HSE06 predicts that the neutral Hf_{i} defect in SrHfO3 in R-3, #148 (30-atom simulation cell, with respect to the elemental phases) (remark: doubtful: it includes the strain energy of another functional's geometry) has a defect formation energy of 4.53 eV. r2SCAN+SOC gives Hf substituting for Y (14-fold site) in Y6PtIn2 in P-62m (1 in 18) a density of states within about 0.4 eV of the Fermi level of 1.177 states/eV per atom. LAK predicts that ordered Cu2ZnSn0.5Ge0.5Se4 in Amm2, #38 (remark: doubtful: it includes the strain energy of another functional's geometry) has an energy of mixing from Cu2ZnSnSe4 and Cu2ZnGeSe4 in the I-42m structure of 3.577 meV/atom. PBEsol gives a (0001)-oriented Zn4Al3 surface in P63/m, #176 (thickness t = 6.9 Å) a surface energy of 0.68 J/m². r2SCAN gives the neutral V_{As} defect in Zr3Ni4Sb2As2 in Fmm2, #42 (calculated in a cell of 33 atoms) a mean outward shift of the defect site's first shell of neighbours of 0.103 Å and a largest shift of a host atom of 0.130 Å. r2SCAN+D3(BJ) gives the Se_{S} defect (site 2 of 3) in HfSnS3Te in P3m1, #156 (substituted fraction x = 1/12) a lattice constant a of 3.747 Å, a lattice constant c of 12.49 Å, a mean distance from the doped site to its 3 nearest neighbours of 2.697 Å and a change in volume per atom of 1.040 %. MS0 predicts that a neutral B interstitial in BaZnIn3 in I4mm (25-atom cell, from the pure elements) (remark: doubtful: it includes the strain energy of another functional's geometry) has a defect formation energy of 2.94 eV. r2SCAN predicts that the neutral V_{C} defect (site 1 of 2) in Hf4C3Sb in P63/mmc, #194 (calculated in a cell of 48 atoms) has a mean outward shift of the defect site's first shell of neighbours of 0.115 Å and a largest shift of a host atom of 0.115 Å. HSE06 predicts that the neutral Ba_{i} defect in BaVSnF6 in P1, #1 (27-atom simulation cell, with respect to the elemental phases) (remark: doubtful: it includes the strain energy of another functional's geometry) has a defect formation energy of 0.69 eV. HSE06+D3(BJ) predicts that the Cl_{Se} defect (site 1 of 2) in CuSe2Br in P21/c, #14 (substituted fraction x = 1/16) has a calculated gap between filled and empty levels of 0.900 eV, a net spin moment of the cell of 1 μB and a largest spin moment on one atom of 0.316 μB. optPBE-vdW predicts that Sr2Pd in Pnma, #62 has a calculated band gap of 0.00 eV. HSE12s gives a (100)-oriented ordered Ga0.7Al0.3 surface in C2/m, #12 (thickness t = 22.2 Å) (remark: doubtful: it includes the strain energy of another functional's geometry) a surface energy of 0.75 J/m².